1. K$_{4}$CaU$_{3}$S$_{12}$ (Im$\bar{3}$m, #229): r2SCAN+rVV10 average partial charge on potassium by Bader partitioning 0.87 e, average partial charge on calcium by Bader partitioning 1.50 e, average partial charge on uranium by Bader partitioning 2.17 e, average partial charge on sulfur by Bader partitioning -0.96 e
2. Ca$_{3}$CoC$_{4}$ (C2/m, #12): DFT-r2SCAN bulk modulus B 75 GPa
3. HfZr$_{3}$As$_{2}$P$_{2}$ (P3m1, #156): DFT-r2SCAN unscreened free-carrier plasma energy ħω_p 3.03 eV, minimum unscreened ħω_p over polarizations 2.35 eV, first (lowest) plasmon energy 18.93 eV, fraction of incident sunlight absorbed by an opaque specimen 46 %, light transmittance τ$_{v}$ of a 10 nm layer 26 %, hyperbolic spectral bandwidth Δ(ħω) 0.00 eV
4. Zr$_{2}$TiAgO (P4/mmm, #123): DFT-r2SCAN absorption cross section per particle volume (C$_{abs}$/V) for a small sphere immersed in water, 400 to 700 nm 17 μm²/μm³, absorption cross section per particle volume (C$_{abs}$/V) for a small sphere immersed in water, 700 to 1350 nm 5.4 μm²/μm³
5. Fr$_{2}$AgIrF$_{6}$ (Fm$\bar{3}$m, #225): DFT-r2SCAN 4d-projected electron count per Ag site in the occupied bands 9.9, centroid of the occupied Ag 4d PDOS (E$_{VBM}$ = 0) -2.28 eV, 5d-projected electron count per Ir site in the occupied bands 7.0, centroid of the occupied Ir 5d PDOS (E$_{VBM}$ = 0) -1.65 eV, 2p-projected electron count per F site in the occupied bands 5.7, centroid of the occupied F 2p PDOS (E$_{VBM}$ = 0) -4.76 eV
6. CaAsO$_{3}$ (P$\bar{1}$, #2): DFT-r2SCAN 4s-projected electron count per As site in the occupied bands 0.9, centroid of the occupied As 4s PDOS (E$_{VBM}$ = 0) -7.32 eV, 4p-projected electron count per As site in the occupied bands 1.5, centroid of the occupied As 4p PDOS (E$_{VBM}$ = 0) -4.12 eV, 2p-projected electron count per O site in the occupied bands 5.1, centroid of the occupied O 2p PDOS (E$_{VBM}$ = 0) -2.61 eV
7. Pb$_{2}$ZnNpS$_{5}$ (Cmc2$_{1}$, #36): DFT-r2SCAN magnetization M 0.33 μB/atom
8. NbFe$_{4}$B$_{2}$ (Cmmm, #65): DFT-r2SCAN absorption cross section per particle volume (C$_{abs}$/V) for a small sphere immersed in water, 400 to 700 nm 14 μm²/μm³, absorption cross section per particle volume (C$_{abs}$/V) for a small sphere immersed in water, 700 to 1350 nm 4.2 μm²/μm³
9. Na2Ti3O7-type Li$_{2}$Ti$_{3}$O$_{7}$: DFT-r2SCAN hole effective mass along b 5.1 mₑ, valence-band hole effective mass at an angle of 4° to the reciprocal axis a* 8.3 mₑ, effective hole mass along a direction tilted 4° from the c axis 11 mₑ
10. Tl3UNp3S8 (R-3m): r2SCAN+rVV10 6d-projected electron count per Np site in the occupied bands 2.0, 5f-projected electron count per Np site in the occupied bands 4.1, Np 5f-band center vs. E$_{F}$ (occupied states) -1.00 eV, 3p-projected electron count per S site in the occupied bands 4.5, S 3p-band center vs. E$_{F}$ (occupied states) -3.49 eV
11. Ce5ON4 (Immm): DFT-r2SCAN average volume per atom 16.4 Å³/atom
12. C10H7Fe2NO7Se2 (P-1): r2SCAN+rVV10 shortest H–C bond length 1.08 Å, shortest C–O bond length 1.15 Å, shortest N–C bond length 1.38 Å, shortest Fe–C bond length 1.76 Å, shortest C–Se bond length 2.00 Å